DFT results

Formula  Symmetry  Method  Polarised reflectance contrast ΔR at 532 nm [points]
Pd2PtAl6  P-3m1  r²SCAN  0